DFT results

## Ge₂NPO(010) (No. 9), slab thickness = 12.4 Å
PBEsol results
ionisation energy: 5.70 eV

## Sc₃In₂GaN₆(010) (No. 12), slab thickness = 9.6 Å
HSE06 results
ionisation energy: 4.57 eV

## zirconium titanate (ZrTiO₄) (No. 11), (010) face, slab thickness = 7.7 Å
r²SCAN results
ionisation energy: 7.70 eV

## LaTeF(100) (No. 129), slab thickness = 8.5 Å
HSE06 results
ionisation energy: 5.35 eV